Relaxed structures from a DFT study of the ligand transfer F* + AlCl3 → Cl* + AlFCl2, which hands Cl to a top Hf atom (originally bonded to 6 F) on HfF4(100)

They can include metastable forms and reference structures, such as a clean host or a free molecule. Learned potentials proposed many of the starting structures, and made any amorphous part.

A slab (AlCl3F128Hf32), relaxed in r2SCAN+rVV10 with the first 54 atoms held:
164
Lattice="12.5099 0 0 -3.1301 12.1119 0 0 0 30" pbc="T T F"
F 6.862 3.337 6
F -0.847 4.198 6.009
F -0.958 9.393 6
F 3.844 10.254 6.009
F 12.185 1.041 6.611
F 3.534 3.062 6.595
F 4.365 7.097 6.611
F 8.224 9.118 6.595
F 9.27 5.714 6.898
F 1.45 11.769 6.898
F 7.005 0.626 7.086
F -0.815 6.682 7.086
F 9.272 3.13 7.294
F 1.452 9.186 7.294
Hf 7.364 2.529 7.61
Hf 10.753 4.718 7.566
Hf -0.456 8.585 7.61
Hf 2.933 10.774 7.566
F 1.586 2.205 8.095
F 6.276 8.261 8.095
F 4.196 5.037 8.199
F 8.885 11.093 8.199
F 5.468 2.561 8.308
F 10.158 8.617 8.308
F 11.482 2.902 8.389
F 3.661 8.958 8.389
Hf -0.117 1.059 8.47
Hf 3.429 3.119 8.461
Hf 4.573 7.115 8.47
Hf 8.118 9.175 8.461
F 7.421 4.031 8.985
F -0.319 5.206 9.028
F -0.399 10.087 8.985
F 4.371 11.262 9.028
F 1.973 4.347 9.243
F 6.662 10.404 9.243
F 10.512 0.708 9.254
F 3.602 1.217 9.28
F 8.157 1.512 9.276
F 6.129 6.044 9.302
F 2.691 6.764 9.254
F 8.292 7.274 9.28
F 0.337 7.568 9.277
F -1.691 12.1 9.302
F 9.638 5.04 9.384
F 1.818 11.096 9.384
F 0.243 1.979 10.409
F 4.248 3.604 10.396
Hf 7.881 5.522 10.368
Hf 1.084 5.927 10.354
F 4.932 8.034 10.409
F 8.938 9.661 10.396
Hf 0.06 11.578 10.368
Hf 5.774 11.983 10.354
F 7.162 0.314 11.424
F 0.613 4.201 11.449
F 6.289 4.601 11.411
F 2.781 5.401 11.412
F -0.666 6.355 11.411
F -1.539 10.656 11.41
F 7.467 11.458 11.42
F 4.665 0.404 11.493
F 2.288 0.922 11.518
F 9.434 1.514 11.517
F 8.668 3.908 11.455
F 9.351 6.436 11.517
F 6.98 6.984 11.516
F 1.623 7.564 11.521
F 0.83 9.972 11.467
F 5.301 10.26 11.456
F 0.004 0.388 12.35
Hf 0.918 2.272 12.337
Hf 4.385 4.431 12.31
F 4.694 6.45 12.344
Hf 5.605 8.326 12.333
Hf 9.077 10.482 12.31
F 2.789 3.082 12.366
F 7.471 9.144 12.371
F 5.171 2.576 12.734
F 11.425 2.565 12.718
F 3.607 8.632 12.705
F 9.855 8.624 12.733
F 2.499 10.813 13.046
Hf 5.945 0.715 13.114
F 7.558 2.057 13.135
Hf 9.431 2.873 13.12
F 10.354 4.75 13.082
Hf 10.662 6.768 13.118
F -0.268 8.125 13.07
Hf 1.613 8.923 13.128
F 0.902 3.623 13.924
F 5.698 4.771 13.915
F 5.583 9.672 13.941
F -2.116 10.807 13.919
F 4.443 11.815 13.948
F 4.001 0.494 13.976
F 9.738 0.96 14
F 1.614 1.216 14.031
F 8.092 4.218 13.969
F 3.178 4.92 13.965
F -0.203 5.797 13.951
F 8.737 6.597 14.015
F 6.309 7.276 14.032
F 7.869 10.964 13.984
F 1.913 7.06 14.052
F 0.263 10.203 14.057
F 6.036 1.426 15.041
F 10.15 3.172 15.048
F -1.708 7.528 15.049
F 2.407 9.294 15.023
Hf 6.1 11.344 15.047
Hf 1.45 5.26 15.097
Hf 7.167 5.681 15.087
Hf -0.671 11.73 15.098
F 2.312 3.648 16.036
F 7.054 9.685 15.994
F 8.307 0.802 16.105
F 6.765 3.882 16.127
F -0.186 4.404 16.128
F -2.465 12.096 16.119
F 8.914 5.202 16.192
F 5.414 5.981 16.173
F 0.519 6.796 16.203
F -1.126 9.97 16.222
F 4.594 10.458 16.218
F 1.069 11.249 16.208
F 2.829 1.158 16.415
F 2.822 6.053 16.439
F 7.53 7.215 16.414
F 7.422 12.062 16.485
Hf 6.866 2.005 16.986
Hf 10.462 4.098 16.984
Hf -0.912 8.049 16.985
Hf 2.654 10.149 16.975
F 11.499 2.245 17.121
F 4.873 2.463 17.134
F 3.573 8.284 17.11
F 9.552 8.393 17.142
F 0.956 8.959 17.241
F 6.2 0.053 17.289
F 8.784 2.902 17.276
F 10.893 6.112 17.347
Hf 7.622 8.862 17.743
Hf 12.022 0.436 17.835
Hf 2.856 2.659 17.884
Hf 4.274 6.493 17.866
F 3.799 4.51 18.131
F 5.813 7.883 18.071
F 8.974 10.532 18.08
F 1.293 1.123 18.381
F 1.346 3.678 18.462
F 6.585 10.22 18.579
F 10.578 4.008 18.845
F -0.98 8.244 18.849
F 2.729 10.095 18.842
F 6.898 2.066 18.853
Cl 6.297 5.275 19.147
F 3.348 6.871 19.444
F 8.128 7.723 19.375
F 11.142 0.661 19.465
F 3.589 1.992 19.479
Al 7.385 6.607 20.574
Cl 8.926 5.527 21.426
Cl 6.025 7.783 21.608

A slab (AlCl3F128Hf32), relaxed in r2SCAN+rVV10 with the first 54 atoms held:
164
Lattice="12.5099 0 0 -3.1301 12.1119 0 0 0 30" pbc="T T F"
F 6.862 3.337 6
F -0.847 4.198 6.009
F -0.958 9.393 6
F 3.844 10.254 6.009
F 12.185 1.041 6.611
F 3.534 3.062 6.595
F 4.365 7.097 6.611
F 8.224 9.118 6.595
F 9.27 5.714 6.898
F 1.45 11.769 6.898
F 7.005 0.626 7.086
F -0.815 6.682 7.086
F 9.272 3.13 7.294
F 1.452 9.186 7.294
Hf 7.364 2.529 7.61
Hf 10.753 4.718 7.566
Hf -0.456 8.585 7.61
Hf 2.933 10.774 7.566
F 1.586 2.205 8.095
F 6.276 8.261 8.095
F 4.196 5.037 8.199
F 8.885 11.093 8.199
F 5.468 2.561 8.308
F 10.158 8.617 8.308
F 11.482 2.902 8.389
F 3.661 8.958 8.389
Hf -0.117 1.059 8.47
Hf 3.429 3.119 8.461
Hf 4.573 7.115 8.47
Hf 8.118 9.175 8.461
F 7.421 4.031 8.985
F -0.319 5.206 9.028
F -0.399 10.087 8.985
F 4.371 11.262 9.028
F 1.973 4.347 9.243
F 6.662 10.404 9.243
F 10.512 0.708 9.254
F 3.602 1.217 9.28
F 8.157 1.512 9.276
F 6.129 6.044 9.302
F 2.691 6.764 9.254
F 8.292 7.274 9.28
F 0.337 7.568 9.277
F -1.691 12.1 9.302
F 9.638 5.04 9.384
F 1.818 11.096 9.384
F 0.243 1.979 10.409
F 4.248 3.604 10.396
Hf 7.881 5.522 10.368
Hf 1.084 5.927 10.354
F 4.932 8.034 10.409
F 8.938 9.661 10.396
Hf 0.06 11.578 10.368
Hf 5.774 11.983 10.354
F 7.157 0.307 11.417
F 0.607 4.204 11.449
F 6.284 4.601 11.411
F 2.777 5.402 11.423
F -0.666 6.366 11.408
F 0.845 9.967 11.448
F -1.533 10.654 11.415
F 7.47 11.458 11.412
F 4.666 0.391 11.506
F 2.288 0.921 11.518
F 9.434 1.509 11.531
F 8.657 3.92 11.481
F 9.352 6.449 11.503
F 6.979 6.979 11.523
F 1.621 7.575 11.499
F 5.305 10.258 11.452
F 0.003 0.391 12.344
Hf 0.915 2.275 12.331
Hf 4.389 4.427 12.314
Hf 5.607 8.324 12.34
Hf 9.071 10.485 12.306
F 2.785 3.082 12.355
F 4.693 6.446 12.353
F 7.474 9.14 12.371
F 5.169 2.572 12.74
F 11.423 2.573 12.713
F 3.608 8.632 12.703
F 9.853 8.628 12.737
Hf 5.966 0.713 13.117
F 7.553 2.066 13.105
Hf 9.433 2.869 13.143
F 10.33 4.754 13.085
Hf 10.645 6.768 13.11
F -0.267 8.122 13.094
Hf 1.613 8.924 13.104
F 2.52 10.81 13.066
F 0.903 3.621 13.925
F 5.71 4.766 13.929
F -0.209 5.784 13.913
F 5.588 9.677 13.932
F -2.132 10.815 13.919
F 4.027 0.524 13.985
F 9.735 0.987 14.049
F 1.617 1.217 14.021
F 3.186 4.887 13.979
F 8.7 6.566 13.999
F 1.925 7.028 13.975
F 0.258 10.25 13.97
F 7.867 10.981 13.969
F 4.471 11.838 13.954
F 8.096 4.163 14.066
F 6.292 7.273 14.052
F -1.743 7.48 15.035
F 2.333 9.248 15.024
F 6.068 1.454 15.055
F 10.22 3.197 15.057
Hf 1.432 5.299 15.055
Hf 7.153 5.685 15.122
Hf 6.125 11.319 15.087
Hf -0.657 11.724 15.056
F 2.286 3.611 16.021
F 7.04 9.72 16.021
F -0.155 4.447 16.145
F 0.495 6.855 16.123
F -2.408 12.1 16.146
F 8.319 0.758 16.168
F 6.727 3.889 16.213
F 8.913 5.203 16.223
F 5.393 5.975 16.216
F -1.085 9.965 16.155
F 4.539 10.466 16.162
F 1.079 11.253 16.179
F 2.852 1.173 16.363
F 2.796 6.097 16.36
F 7.506 7.205 16.45
F 10.607 0.001 16.493
Hf 6.889 1.99 16.991
Hf 10.48 4.107 16.988
Hf -0.949 8.067 16.977
F 9.544 8.465 17.034
Hf 2.645 10.134 16.969
F 11.576 2.274 17.15
F 3.656 8.316 17.057
F 4.85 2.371 17.21
F 8.808 2.88 17.248
F 6.189 0.049 17.323
F 0.952 8.964 17.265
F 10.907 6.123 17.361
Hf 12.073 0.435 17.845
Hf 2.813 2.686 17.764
F 3.737 4.505 17.909
Hf 4.208 6.512 17.881
Hf 7.626 8.803 17.867
F 8.957 10.566 18.132
F 5.823 7.72 18.22
F 1.423 1.119 18.396
F 1.328 3.654 18.436
F 6.496 10.199 18.531
F -1.025 8.321 18.828
F 2.759 10.069 18.834
F 6.881 2.14 18.86
F 10.551 4.008 18.852
F 2.899 6.869 19.168
F 8.273 7.966 19.419
F 11.256 0.745 19.494
F 3.754 2.582 19.6
Cl 5.682 5.253 19.702
Al 4.467 3.707 20.828
Cl 2.79 4.657 21.603
Cl 5.77 2.6 21.992

A slab (AlCl3F128Hf32), relaxed in r2SCAN+rVV10 with the first 54 atoms held:
164
Lattice="12.5099 0 0 -3.1301 12.1119 0 0 0 30" pbc="T T F"
F 6.862 3.337 6
F -0.847 4.198 6.009
F -0.958 9.393 6
F 3.844 10.254 6.009
F 12.185 1.041 6.611
F 3.534 3.062 6.595
F 4.365 7.097 6.611
F 8.224 9.118 6.595
F 9.27 5.714 6.898
F 1.45 11.769 6.898
F 7.005 0.626 7.086
F -0.815 6.682 7.086
F 9.272 3.13 7.294
F 1.452 9.186 7.294
Hf 7.364 2.529 7.61
Hf 10.753 4.718 7.566
Hf -0.456 8.585 7.61
Hf 2.933 10.774 7.566
F 1.586 2.205 8.095
F 6.276 8.261 8.095
F 4.196 5.037 8.199
F 8.885 11.093 8.199
F 5.468 2.561 8.308
F 10.158 8.617 8.308
F 11.482 2.902 8.389
F 3.661 8.958 8.389
Hf -0.117 1.059 8.47
Hf 3.429 3.119 8.461
Hf 4.573 7.115 8.47
Hf 8.118 9.175 8.461
F 7.421 4.031 8.985
F -0.319 5.206 9.028
F -0.399 10.087 8.985
F 4.371 11.262 9.028
F 1.973 4.347 9.243
F 6.662 10.404 9.243
F 10.512 0.708 9.254
F 3.602 1.217 9.28
F 8.157 1.512 9.276
F 6.129 6.044 9.302
F 2.691 6.764 9.254
F 8.292 7.274 9.28
F 0.337 7.568 9.277
F -1.691 12.1 9.302
F 9.638 5.04 9.384
F 1.818 11.096 9.384
F 0.243 1.979 10.409
F 4.248 3.604 10.396
Hf 7.881 5.522 10.368
Hf 1.084 5.927 10.354
F 4.932 8.034 10.409
F 8.938 9.661 10.396
Hf 0.06 11.578 10.368
Hf 5.774 11.983 10.354
F 7.157 0.308 11.414
F 6.287 4.601 11.421
F 2.783 5.402 11.411
F -0.67 6.362 11.404
F -1.537 10.655 11.409
F 7.466 11.455 11.415
F 4.666 0.402 11.497
F 2.287 0.92 11.519
F 9.436 1.511 11.521
F 8.664 3.916 11.466
F 0.61 4.206 11.453
F 9.352 6.446 11.503
F 6.978 6.978 11.527
F 1.617 7.567 11.518
F 0.838 9.975 11.468
F 5.301 10.257 11.452
F -0.001 0.391 12.344
Hf 0.915 2.273 12.332
Hf 4.385 4.429 12.312
F 4.692 6.448 12.348
Hf 5.603 8.327 12.336
Hf 9.073 10.484 12.309
F 2.784 3.082 12.356
F 7.47 9.139 12.372
F 5.168 2.58 12.746
F 11.422 2.576 12.708
F 3.603 8.632 12.702
F 9.852 8.625 12.735
Hf 5.957 0.713 13.109
F 7.554 2.066 13.103
Hf 9.431 2.868 13.131
F 10.334 4.757 13.086
Hf 10.657 6.768 13.105
F -0.27 8.128 13.078
Hf 1.612 8.925 13.129
F 2.508 10.813 13.066
F 0.901 3.612 13.934
F 5.686 4.782 13.95
F -0.2 5.785 13.92
F 5.578 9.67 13.935
F -2.117 10.814 13.911
F 4.465 11.828 13.938
F 4.011 0.514 13.977
F 9.734 0.979 14.025
F 1.608 1.22 14.023
F 8.083 4.193 14.013
F 3.171 4.909 13.958
F 8.704 6.586 13.991
F 1.916 7.053 14.027
F 0.27 10.223 14.041
F 7.866 10.971 13.972
F 6.274 7.274 14.06
F 6.069 1.439 15.034
F 10.182 3.192 15.048
F -1.722 7.491 15.03
F 2.391 9.275 15.043
Hf 1.437 5.268 15.076
Hf 7.167 5.695 15.094
Hf 6.113 11.324 15.073
Hf -0.674 11.743 15.081
F 7.021 9.72 16.024
F 8.303 0.778 16.14
F 2.319 3.685 16.062
F -0.172 4.43 16.143
F -2.455 12.089 16.126
F 6.762 3.93 16.185
F 8.927 5.216 16.185
F 0.514 6.824 16.167
F -1.095 9.99 16.193
F 4.534 10.474 16.185
F 1.083 11.294 16.193
F 5.375 5.981 16.281
F 2.812 1.178 16.394
F 2.84 6.091 16.369
F 7.521 7.212 16.414
F 10.573 0.002 16.465
Hf 6.874 2.02 16.973
F 4.866 2.461 17.045
Hf 10.47 4.113 16.983
Hf -0.937 8.068 16.966
F 9.561 8.468 17.039
Hf 2.632 10.191 16.973
F 11.524 2.28 17.132
F 3.632 8.332 17.167
F 0.955 8.986 17.22
F 6.191 0.086 17.345
F 8.797 2.899 17.253
F 10.899 6.13 17.348
Hf 12.024 0.446 17.833
Hf 2.903 2.654 17.873
Hf 4.196 6.518 17.856
Hf 7.635 8.794 17.851
F 3.967 4.516 18.119
F 8.903 10.563 18.125
F 5.865 7.616 18.182
F 1.29 1.185 18.367
F 1.48 3.743 18.527
F 6.437 10.111 18.548
F 6.832 2.229 18.831
F 10.555 4.034 18.849
F -0.977 8.276 18.827
F 2.707 10.102 18.843
Cl 2.036 6.804 19.22
F 11.103 0.726 19.434
F 3.685 1.885 19.395
F 8.281 7.931 19.392
F 4.669 6.254 19.878
Al 3.293 6.249 21.016
Cl 2.918 4.304 21.612
Cl 3.449 7.848 22.314

A slab (AlCl3F128Hf32), relaxed in r2SCAN+rVV10 with the first 54 atoms held:
164
Lattice="12.5099 0 0 -3.1301 12.1119 0 0 0 30" pbc="T T F"
F 6.862 3.337 6
F -0.847 4.198 6.009
F -0.958 9.393 6
F 3.844 10.254 6.009
F 12.185 1.041 6.611
F 3.534 3.062 6.595
F 4.365 7.097 6.611
F 8.224 9.118 6.595
F 9.27 5.714 6.898
F 1.45 11.769 6.898
F 7.005 0.626 7.086
F -0.815 6.682 7.086
F 9.272 3.13 7.294
F 1.452 9.186 7.294
Hf 7.364 2.529 7.61
Hf 10.753 4.718 7.566
Hf -0.456 8.585 7.61
Hf 2.933 10.774 7.566
F 1.586 2.205 8.095
F 6.276 8.261 8.095
F 4.196 5.037 8.199
F 8.885 11.093 8.199
F 5.468 2.561 8.308
F 10.158 8.617 8.308
F 11.482 2.902 8.389
F 3.661 8.958 8.389
Hf -0.117 1.059 8.47
Hf 3.429 3.119 8.461
Hf 4.573 7.115 8.47
Hf 8.118 9.175 8.461
F 7.421 4.031 8.985
F -0.319 5.206 9.028
F -0.399 10.087 8.985
F 4.371 11.262 9.028
F 1.973 4.347 9.243
F 6.662 10.404 9.243
F 10.512 0.708 9.254
F 3.602 1.217 9.28
F 8.157 1.512 9.276
F 6.129 6.044 9.302
F 2.691 6.764 9.254
F 8.292 7.274 9.28
F 0.337 7.568 9.277
F -1.691 12.1 9.302
F 9.638 5.04 9.384
F 1.818 11.096 9.384
F 0.243 1.979 10.409
F 4.248 3.604 10.396
Hf 7.881 5.522 10.368
Hf 1.084 5.927 10.354
F 4.932 8.034 10.409
F 8.938 9.661 10.396
Hf 0.06 11.578 10.368
Hf 5.774 11.983 10.354
F 7.155 0.327 11.413
F 8.688 3.9 11.427
F 0.616 4.203 11.45
F 6.291 4.602 11.426
F 2.782 5.4 11.412
F -0.667 6.36 11.407
F -1.545 10.661 11.404
F 7.463 11.455 11.431
F 4.663 0.411 11.487
F 2.281 0.917 11.52
F 9.425 1.507 11.517
F 9.358 6.437 11.504
F 6.979 6.979 11.525
F 1.626 7.566 11.52
F 0.823 9.973 11.467
F 5.296 10.262 11.463
Hf 0.913 2.272 12.337
Hf 4.381 4.429 12.319
F 4.691 6.448 12.346
Hf 5.605 8.323 12.331
Hf 9.079 10.483 12.308
F -0.009 0.391 12.367
F 2.788 3.075 12.365
F 7.471 9.14 12.365
F 5.182 2.577 12.736
F 11.416 2.581 12.696
F 3.612 8.634 12.708
F 9.867 8.635 12.717
F 2.496 10.813 13.031
Hf 5.948 0.711 13.103
Hf 9.428 2.882 13.121
F 10.347 4.765 13.105
Hf 10.657 6.776 13.115
F -0.271 8.135 13.065
Hf 1.614 8.921 13.125
F 7.568 2.047 13.172
F 8.042 4.28 13.833
F 0.879 3.614 13.926
F -0.188 5.815 13.918
F -2.097 10.808 13.907
F 4.456 11.795 13.906
F 3.996 0.493 13.958
F 9.77 0.924 13.961
F 1.617 1.221 14.029
F 5.654 4.773 13.956
F 3.142 4.905 13.962
F 8.709 6.677 13.955
F 5.599 9.655 13.954
F 7.893 10.906 14.024
F 1.91 7.071 14.058
F 6.278 7.274 14.053
F 0.276 10.198 14.069
F 6.03 1.384 15.04
F 10.064 3.149 15.042
F 2.421 9.311 15.016
Hf 6.103 11.347 15.02
Hf 1.416 5.257 15.091
Hf 7.2 5.691 15.052
F -1.699 7.525 15.059
Hf -0.662 11.734 15.088
F 8.293 0.808 16.046
F 9.026 5.229 15.957
F 2.229 3.649 16.07
F 6.89 3.864 16.1
F -0.275 4.453 16.091
F 6.97 9.688 16.111
F -2.462 12.092 16.096
F 0.544 6.8 16.216
F -1.101 9.979 16.228
F 4.58 10.498 16.206
F 1.095 11.273 16.206
F 5.492 5.919 16.265
F 2.83 1.161 16.407
F 2.863 6.053 16.377
F 7.59 7.191 16.421
F 7.386 12.06 16.477
Hf 6.881 2.002 16.965
F 11.507 2.24 16.952
F 4.893 2.47 17.05
Hf -0.886 8.055 16.991
F 3.627 8.299 17.043
Hf 2.666 10.164 16.96
Hf 10.414 4.123 17.064
F 9.586 8.421 17.177
F 0.987 8.968 17.238
F 6.221 0.072 17.344
F 8.858 2.797 17.306
F 10.913 6.151 17.396
Hf 12.015 0.499 17.772
Hf 4.244 6.509 17.838
Hf 7.658 8.828 17.779
Hf 2.9 2.667 17.873
F 3.903 4.5 18.039
F 8.912 10.58 18.007
F 5.839 7.804 18.067
F 1.275 1.195 18.357
F 8.816 5.054 18.42
F 1.498 3.737 18.582
F 6.871 2.212 18.83
F 11.051 3.869 18.815
F 2.793 10.079 18.827
F -0.942 8.284 18.857
F 6.715 9.967 18.96
F 8.211 7.483 19.272
F 11.05 0.71 19.36
F 3.684 1.924 19.413
Cl 6.011 5.35 19.653
Cl 2.883 6.915 19.662
Al 8.125 5.798 19.775
Cl 9.006 5.504 21.608
